DFT results

We ran r²SCAN+rVV10 on orthorhombic Cs4Au2BiAs in Amm2 and found that its calculated energy band gap is 1.16 eV.